CNS2F5 (P-1), (03-1) surface
functional: r²SCAN+rVV10
surface energy: 0.12 J m-2

Mg3Sr2H10(31-2) surface (C2/m)
functional: r²SCAN
surface energy: 0.60 J m-2

In3Ca(110) surface (Pm-3m)
functional: r²SCAN
surface energy: 0.69 J m-2

CoFe6Ge(0001) surface (R-3m)
functional: r²SCAN
surface energy: 2.00 J m-2